Simulation summary

r²SCAN gives the (001) surface of Na2PbIn2O6 [C2/m] an ionisation energy of 3.79 eV.

r²SCAN+rVV10 predicts that the (211) Ga2SiTe surface [No. 122] has a surface energy γ of 0.84 J m-2.

derived from HSE06, and from the study of doping limits (r²SCAN, against HSE06's band edges) predicts that SnGeO4 [Cmmm] has a doping-limit window width of 3.91 eV.

r²SCAN predicts that PdAl6 [No. 63] has a mass per unit volume of 3.96 g/cm3, a signed distance to the hull of all other phases (positive above) of 105 meV atom⁻¹, an atomization energy per atom of 3.85 eV/atom and a total DOS at the Fermi energy of 0.38 per eV per atom.